DFT results

Calculations on pyridine adsorbed on Si0.5Ge0.5(100)-(2×1), with one H on each dimer atom (coverage 0.82 per nm², intact) with r2SCAN+rVV10 (remark: one random arrangement of the alloy) yield a shortest non-bonded adsorbate N to surface Ge distance of 3.49 Å.